When the point defect Hf<sub>Lu</sub> in La<sub>2</sub>YLuO<sub>6</sub> (space group P2<sub>1</sub>/c, monoclinic) (site fraction 1/4) is calculated with hybrid DFT (HSE06), the calculated gap between filled and empty levels is 0.000 eV.

When MgZrN<sub>2</sub>(001) (space group Pnma, orthorhombic) (11.1 Å thick layer) is calculated with hybrid DFT (HSE06), the mean distance to the nearest neighbour is 2.064 Å, the distance between the film's outermost nuclei is 9.384 Å and the shortest distance between two atoms is 1.929 Å.

When Pd<sub>4</sub>AgSn(100) (space group C2/m, monoclinic) (8.4 Å thick layer) is calculated with DFT-PBEsol, the work function is 4.57 eV.

We ran MACE-MPA-0 (machine-learned potential) on the point defect V<sub>P</sub><sup>×</sup> in ZrFe<sub>4</sub>P<sub>2</sub> (space group P4<sub>2</sub>/mnm, tetragonal) (supercell size: 28 atoms, reference: pure elements) and found that its formation energy is 3.49 eV.

We ran PET-OMAD-S (machine-learned potential) on Hf<sub>6</sub>In<sub>2</sub>N (space group P-3m1, trigonal) (remark: without LO-TO splitting) and found that its highest zone-center phonon is 521 cm⁻¹.

When a neutral Mo-on-Ta antisite (site 2 of 3) in Hf2Ta3Mo3C8 (space group P1) (32-atom cell, from the pure elements) is calculated with DFT (LDA) (remark: doubtful: it includes the strain energy of another functional's geometry), the formation energy is 1.61 eV.

When the point defect V<sub>Te</sub><sup>×</sup> in Ba<sub>4</sub>BiTeO (space group Cmcm, orthorhombic) (supercell size: 28 atoms, reference: pure elements) is calculated with PET-MAD-S 1.6 (machine-learned potential), the formation energy is 5.01 eV.

When Co<sub>3</sub>PdNi (space group Cmcm, orthorhombic) is calculated with EAM (force field), the volume is 12.0 Å³ per atom.